DFT results

Calculations on FeSc5S6 [P-31m] with r2SCAN (remark: not the ground state) yield a speed of sound (shear waves, polycrystal) of 3.963 km s⁻¹ and a θD from elastic constants of 504.3 K.
Calculations on Cr4Ir3Rh [I4/mmm] with HSE06 yield a speed of sound (shear waves, polycrystal) of 3.745 km s⁻¹ and a θD from elastic constants of 531.5 K.
Calculations on Mn4Ni3Co [Im-3m] with PET-OMat-S (machine-learned potential) yield a speed of sound (shear waves, polycrystal) of 2.920 km s⁻¹ and a θD from elastic constants of 422.8 K.
With PBEsol, we obtain for B3GaN4 [P3m1] a speed of sound (shear waves, polycrystal) of 7.121 km s⁻¹ and a θD from elastic constants of 1215 K.
Calculations on Tl2SeSO5 [P1] with PBEsol yield a speed of sound (shear waves, polycrystal) of 1.005 km s⁻¹ and a θD from elastic constants of 126.6 K.
Calculations on AlGaB2As4 [Pm] with PET-OMat-S (machine-learned potential) yield a speed of sound (shear waves, polycrystal) of 3.458 km s⁻¹ and a θD from elastic constants of 429.4 K.
With PBEsol, we obtain for SnMgPAs [I212121] a speed of sound (shear waves, polycrystal) of 2.438 km s⁻¹ and a θD from elastic constants of 273.8 K.
Calculations on Sn3Mg4GeAs8 [P1] with PBEsol yield a speed of sound (shear waves, polycrystal) of 2.221 km s⁻¹ and a θD from elastic constants of 247.4 K.
With SevenNet-l3i5 (machine-learned potential), we obtain for Al2Ni2CoMo [I4/mmm] a speed of sound (shear waves, polycrystal) of 2.991 km s⁻¹ and a θD from elastic constants of 430.9 K.
Calculations on Ca6Se4S [C2] with PBEsol yield a speed of sound (shear waves, polycrystal) of 3.024 km s⁻¹ and a θD from elastic constants of 334.3 K.
With r2SCAN, we obtain for Sc3YP4 [Pm-3m] a speed of sound (shear waves, polycrystal) of 4.335 km s⁻¹ and a θD from elastic constants of 526.3 K.
With PBEsol, we obtain for LaAgMgIn4 [P4/mmm] a speed of sound (shear waves, polycrystal) of 2.130 km s⁻¹ and a θD from elastic constants of 242.7 K.